substitutional rhenium on an molybdenum site in a-Mo2C, arithmetic mean over sites | RPBE on r2SCAN geometries (remark: not checked against measurements; a learned potential made the glass; sites were chosen for an easy hop of the host's atom) | binding energy to a neighbouring Mo vacancy (positive if they attract): 0.05 eV | barrier to hop into a neighbouring Mo vacancy: 1.15 eV | activation energy of the vacancy hop relative to Mo's own (barrier difference less binding): 0.28 eV